Formula; System; Theory; Remark; Result
chlorinated monoclinic HfO2(-111) surface with 2.3 terminal and 6.9 bridging Cl atoms per nm²; methoxo(methyl)bis(methylcyclopentadienyl)hafnium adsorbed, surface cell area 1.31 nm²; transition-state theory on rev-vdW-DF2//r²SCAN+rVV10; "not checked against measurements; includes the strain of a crowded layer"; 150 °C rate constant for desorption as the intact molecule, as log10(k/s⁻¹) 12.0
bare TiN(100); "reaction [C6H5N]H* + Ru(EtCp)(NC4H4) → [C6H5N]Ru(NC4H4)* + EtCpH (Ru(EtCp)(NC4H4) = (ethylcyclopentadienyl)(pyrrolyl)ruthenium) at a full inhibitor layer of aniline (bound by aniline → C6H6N* + ½ H2; 4.5 per nm²), less one molecule per cell,, 1.78 nm² cell, gas at 10 Pa"; transition-state theory on rev-vdW-DF2//r²SCAN+rVV10; "not checked against measurements; from a constrained structure, not a true saddle; the final products' energy is unknown; with estimated vibrations"; "log10 of the site-normalized net reaction rate in s⁻¹ at 150 °C, with competing channels neglected -33.3; log10 of the site-normalized net reaction rate in s⁻¹ at 250 °C, with competing channels neglected -27.2; log10 of the site-normalized net reaction rate in s⁻¹ at 350 °C, with competing channels neglected -22.9"
bare W(110); "MoF6 adsorbed on a full inhibitor layer of butanal (bound by butanal → C4H7O* + ½ H2; 4.0 per nm²), 1.48 nm² cell, gas at 10 Pa"; transition-state theory on optB88-vdW//r²SCAN+rVV10; "not checked against measurements; the adsorbed precursor is ionized, so this holds only at about one per cell; with estimated vibrations"; base-10 logarithm of the equilibrium fractional coverage of the intact adsorbate at 400 °C, without reactions -3.7
Cu (111), bare; "triethylaluminium adsorbed on a full inhibitor layer of butanethiol (bound by BuSH → C4H9S* + ½ H2; 6.1 per nm²), less one molecule per cell,, surface cell area 1.48 nm²"; r²SCAN+rVV10; -; "closest Al···H contact, Al of the molecule to H of an inhibitor 2.51 Å; Δz of the precursor's Al from the undisturbed layer's top heavy atom, positive above it 1.7 Å; net Bader charge of the adsorbed molecule 0.00 e"
Ru (0001), bare; "reaction Ru(EtCp)2 → C14H17Ru* + H* (by C-H scission; Ru(EtCp)2 = bis(ethylcyclopentadienyl)ruthenium) at a full inhibitor layer of chlorotrimethylsilane (bound by SiMe3Cl → SiC3H8Cl* + ½ H2; 2.5 per nm²), less one molecule per cell,, 1.57 nm² supercell, gas pressure 10 Pa"; transition-state theory on r²SCAN+rVV10; "not checked against measurements; assumes that the H is carried off; the inhibitors move aside, over an unknown barrier; with estimated vibrations"; "log10 of the site-normalized net reaction rate in s⁻¹ at 150 °C, with competing channels neglected 3.9; log10 of the site-normalized net reaction rate in s⁻¹ at 250 °C, with competing channels neglected 3.0; log10 of the site-normalized net reaction rate in s⁻¹ at 350 °C, with competing channels neglected 2.3"
amorphous SiO2 with 4.1 OH per 100 Å² of surface; "reaction Mo(MeCp)(CO)2(NO) → Mo(MeCp)(CO)(NO)* + CO (Mo(MeCp)(CO)2(NO) = dicarbonyl(methylcyclopentadienyl)(nitrosyl)molybdenum) at a full inhibitor layer of acetic acid (bound by AcOH + OH* → C2H3O2* + H2O; 3.4 per nm²), 1.45 nm² supercell, gas pressure 10 Pa"; transition-state theory on ωB97M-V//r²SCAN+rVV10; "not checked against measurements; an unconfirmed saddle; one patch of a glass that a learned potential made; the separated products may be too high; the slab has a lower form; with estimated vibrations"; "log10 of the site-normalized net reaction rate in s⁻¹ at 150 °C, with competing channels neglected -13.5; log10 of the site-normalized net reaction rate in s⁻¹ at 250 °C, with competing channels neglected -11.3; log10 of the site-normalized net reaction rate in s⁻¹ at 350 °C, with competing channels neglected -9.8"